Simulation summary

1. cubic diamond (carbon), substitutional O dopant neighboring a substitutional B dopant, charge 0, spin 1/2, about Cs symmetry, nucleus: C with 4 C at 1.53 to 1.55 Å, 2.33 Å from the atom with the most spin: DFT-HSE06 principal ¹³C hyperfine value (smallest in size) 33.8 MHz, principal ¹³C hyperfine value (middle in size) 34.3 MHz, principal ¹³C hyperfine value (largest in size) 46.9 MHz, core-polarization part of the isotropic ¹³C hyperfine coupling -3.52 MHz
2. 4H-SiC (space group P63mc), Mo on Si's site, 4H polytype, charge +1, spin 1/2, on the quasi-cubic site of Si, about Cs symmetry, nucleus: C with 3 Si at 1.89 to 1.91 Å and 1 Mo at 2.01 Å, 2.01 Å from the atom with the most spin: DFT-HSE06 principal ¹³C hyperfine value (smallest in size) -11.5 MHz, principal ¹³C hyperfine value (middle in size) -15.8 MHz, principal ¹³C hyperfine value (largest in size) -18.8 MHz, core-polarization part of the isotropic ¹³C hyperfine coupling 1.05 MHz